α-quartz SiO2, substitutional vanadium on the silicon site, charge -1, spin 1, about C2 symmetry, nucleus: V with 4 O at 1.86 Å, part of the defect and with the most spin / PBEsol on HSE06 geometries (remark: transition-metal guests' couplings missed their lab check; the orbital term is left out, and may be large) / isotropic ⁵¹V hyperfine coupling a: -114 MHz / axial ⁵¹V hyperfine coupling b (A∥ = a + 2b): 1.42 MHz
diamond cubic Si, vanadium on a lattice site, charge 0, spin 1/2, about D2d symmetry, nucleus: V with 4 Si at 2.45 to 2.46 Å, part of the defect and with the most spin / hybrid DFT (HSE06) (remark: transition-metal guests' couplings missed their lab check; the ground state is unsure; sensitive to the k-mesh; the orbital term is left out, and may be large) / isotropic ⁵¹V hyperfine coupling a: -33.5 MHz / axial ⁵¹V hyperfine coupling b (A∥ = a + 2b): -72.1 MHz